| Compound | Symmetry | System | Theory | Remark | Result |
|---|---|---|---|---|---|
| (001)-oriented Ti2ZnN surface | Cmcm, No. 63 | 8.3-Å-thick slab | r²SCAN | - | average nearest-neighbor distance ⟨dNN⟩ 2.159 angstrom; film thickness (nucleus to nucleus) 6.443 angstrom; shortest interatomic distance 2.030 angstrom |
| (100)-oriented In2Ga2S5Se surface | C2, No. 5 | 9.3-Å-thick slab | HSE06 | - | average nearest-neighbor distance ⟨dNN⟩ 2.295 angstrom; film thickness (nucleus to nucleus) 8.847 angstrom; shortest interatomic distance 2.207 angstrom |
| (100)-oriented NiCu3 surface | I4/mmm, No. 139 | 3.6-Å-thick slab | r²SCAN | - | average nearest-neighbor distance ⟨dNN⟩ 2.412 angstrom; film thickness (nucleus to nucleus) 2.207 angstrom; shortest interatomic distance 2.396 angstrom |
| (001)-oriented Ru6Al5P surface | Immm, No. 71 | 18.8-Å-thick slab | r²SCAN | - | average nearest-neighbor distance ⟨dNN⟩ 2.508 angstrom; film thickness (nucleus to nucleus) 17.02 angstrom; shortest interatomic distance 2.417 angstrom |
| (100)-oriented SrAg2SbAs surface | P4/nmm, No. 129 | 4.6-Å-thick slab | r²SCAN | - | average nearest-neighbor distance ⟨dNN⟩ 2.787 angstrom; film thickness (nucleus to nucleus) 2.977 angstrom; shortest interatomic distance 2.609 angstrom |
| LuYO4 | - | thin (010)-oriented layer, thickness ≈ 7 Å, indices referred to the ordered cell, Dy substituted for the outermost Lu | PBEsol | - | average nearest-neighbor distance ⟨dNN⟩ 1.930 angstrom; thickness excluding van der Waals radii 5.623 angstrom; first-neighbor distance from a substitutional site to the film's host atoms 2.159 angstrom |
| Hf2Zr2S5Te3 | Pm, No. 6 | 2D form, 2 monolayers | r2SCAN+D3(BJ) | - | average nearest-neighbor distance ⟨dNN⟩ 2.630 angstrom; thickness excluding van der Waals radii 10.41 angstrom; average interlayer spacing 6.480 angstrom |
| (100)-oriented Sr2Cu2ZnO2Se2 surface | I4/mmm, No. 139 | 4.0-Å-thick slab | HSE06 | - | average nearest-neighbor distance ⟨dNN⟩ 2.276 angstrom; film thickness (nucleus to nucleus) 2.384 angstrom; shortest interatomic distance 2.031 angstrom |
| (100)-oriented Fr4OCl2 surface | I4/mmm, No. 139 | 8.7-Å-thick slab | HSE06 | - | average nearest-neighbor distance ⟨dNN⟩ 3.079 angstrom; film thickness (nucleus to nucleus) 6.350 angstrom; shortest interatomic distance 2.825 angstrom |
| (110)-oriented HfMnIrRh surface | F-43m, No. 216 | 6.6-Å-thick slab | PBEsol | - | average nearest-neighbor distance ⟨dNN⟩ 2.641 angstrom; film thickness (nucleus to nucleus) 4.538 angstrom; shortest interatomic distance 2.593 angstrom |
| (001)-oriented KGa surface | Pnma, No. 62 | 12.7-Å-thick slab | PBEsol | - | average nearest-neighbor distance ⟨dNN⟩ 2.911 angstrom; film thickness (nucleus to nucleus) 10.44 angstrom; shortest interatomic distance 2.416 angstrom |
| (010)-oriented Co4PdNi surface | Amm2, No. 38 | 6.4-Å-thick slab | PBEsol | - | average nearest-neighbor distance ⟨dNN⟩ 2.367 angstrom; film thickness (nucleus to nucleus) 5.381 angstrom; shortest interatomic distance 2.294 angstrom |
| Pd2AgGa | - | thin (110)-oriented layer, approximately 8 Å thick, with Li on the outermost Ag sites | PBEsol | - | average nearest-neighbor distance ⟨dNN⟩ 2.576 angstrom; thickness excluding van der Waals radii 6.555 angstrom; first-neighbor distance from a substitutional site to the film's host atoms 2.798 angstrom |
| (001)-oriented EuMoO4 surface | I41/a, No. 88 | 5.8-Å-thick slab | PBEsol | - | average nearest-neighbor distance ⟨dNN⟩ 1.883 angstrom; film thickness (nucleus to nucleus) 4.666 angstrom; shortest interatomic distance 1.759 angstrom |
| (110)-oriented MnCu3Al4 surface | P4/mmm, No. 123 | 6.2-Å-thick slab | r²SCAN | - | average nearest-neighbor distance ⟨dNN⟩ 2.539 angstrom; film thickness (nucleus to nucleus) 4.394 angstrom; shortest interatomic distance 2.488 angstrom |
| (10-10)-oriented BaTlSb surface | P63mc, No. 186 | 4.2-Å-thick slab | PBEsol | - | average nearest-neighbor distance ⟨dNN⟩ 3.015 angstrom; film thickness (nucleus to nucleus) 3.264 angstrom; shortest interatomic distance 2.889 angstrom |
| (10-11)-oriented Ce2SeF4 surface | R-3m, No. 166 | 10.5-Å-thick slab | PBEsol | - | average nearest-neighbor distance ⟨dNN⟩ 2.462 angstrom; film thickness (nucleus to nucleus) 9.922 angstrom; shortest interatomic distance 2.307 angstrom |
| (001)-oriented Cs2CaF4 surface | I4/mmm, No. 139 | 14.7-Å-thick slab | HSE06 | - | average nearest-neighbor distance ⟨dNN⟩ 2.490 angstrom; film thickness (nucleus to nucleus) 11.97 angstrom; shortest interatomic distance 2.234 angstrom |
| cotunnite HfO2 | Pnma | (010) surface, 4.9 Å film | HSE06 | - | average nearest-neighbor distance ⟨dNN⟩ 2.005 angstrom; film thickness (nucleus to nucleus) 4.944 angstrom; shortest interatomic distance 1.917 angstrom |
| TiCo | - | thin (001)-oriented layer, approximately 8 Å thick, with Ni on the outermost Co sites | PBEsol | - | average nearest-neighbor distance ⟨dNN⟩ 2.422 angstrom; thickness excluding van der Waals radii 6.207 angstrom; first-neighbor distance from a substitutional site to the film's host atoms 2.397 angstrom |
| BaRu2O8 | C2/m | (110) surface, 4.7 Å film | r²SCAN | - | average nearest-neighbor distance ⟨dNN⟩ 1.818 angstrom; film thickness (nucleus to nucleus) 3.773 angstrom; shortest interatomic distance 1.716 angstrom |
| (001)-oriented CrCo4 surface | I4/m, No. 87 | 5.2-Å-thick slab | PBEsol | doubtful | average nearest-neighbor distance ⟨dNN⟩ 2.398 angstrom; film thickness (nucleus to nucleus) 3.507 angstrom; shortest interatomic distance 2.388 angstrom |
| PbGeI4 | C2/m | sheet, 3 layers | r2SCAN+rVV10 | - | average nearest-neighbor distance ⟨dNN⟩ 3.060 angstrom; thickness excluding van der Waals radii 17.68 angstrom; average interlayer spacing 6.984 angstrom |
| (11-20)-oriented KAsSeO6 surface | P312, No. 149 | 7.3-Å-thick slab | HSE06 | - | average nearest-neighbor distance ⟨dNN⟩ 1.837 angstrom; film thickness (nucleus to nucleus) 7.229 angstrom; shortest interatomic distance 1.605 angstrom |
| (010)-oriented FrZnI3 surface | Cmc21, No. 36 | 14.7-Å-thick slab | r²SCAN | - | average nearest-neighbor distance ⟨dNN⟩ 2.891 angstrom; film thickness (nucleus to nucleus) 11.67 angstrom; shortest interatomic distance 2.569 angstrom |
| (110)-oriented LiTaIrAl surface | F-43m, No. 216 | 6.5-Å-thick slab | r²SCAN | - | average nearest-neighbor distance ⟨dNN⟩ 2.573 angstrom; film thickness (nucleus to nucleus) 6.660 angstrom; shortest interatomic distance 2.481 angstrom |
| (100)-oriented Ta5Pd surface | Cmmm, No. 65 | 6.9-Å-thick slab | r²SCAN | - | average nearest-neighbor distance ⟨dNN⟩ 2.750 angstrom; film thickness (nucleus to nucleus) 4.696 angstrom; shortest interatomic distance 2.665 angstrom |
| Co5Ga4Al | P4/mmm | (110) surface, 4.0 Å film | PBEsol | - | average nearest-neighbor distance ⟨dNN⟩ 2.471 angstrom; film thickness (nucleus to nucleus) 2.521 angstrom; shortest interatomic distance 2.441 angstrom |
| Ta2Nb | - | thin (10-10)-oriented layer, approx. thickness: 12 Å, orientation: {211} (parent cubic basis), substitution: V for outermost Ta | PBEsol | - | average nearest-neighbor distance ⟨dNN⟩ 2.655 angstrom; thickness excluding van der Waals radii 10.01 angstrom; first-neighbor distance from a substitutional site to the film's host atoms 2.511 angstrom |
| KSbF6 | Fm-3m | (001) surface, 13.6 Å film | PBEsol | - | average nearest-neighbor distance ⟨dNN⟩ 1.992 angstrom; film thickness (nucleus to nucleus) 12.94 angstrom; shortest interatomic distance 1.887 angstrom |
| ScZr4In5 | P4/mmm | (101) surface, 9.3 Å film | r²SCAN | - | average nearest-neighbor distance ⟨dNN⟩ 3.016 angstrom; film thickness (nucleus to nucleus) 8.527 angstrom; shortest interatomic distance 2.919 angstrom |
| (11-20)-oriented YScCu2O4 surface | P-3m1, No. 164 | 8.4-Å-thick slab | HSE06 | - | average nearest-neighbor distance ⟨dNN⟩ 1.894 angstrom; film thickness (nucleus to nucleus) 6.830 angstrom; shortest interatomic distance 1.810 angstrom |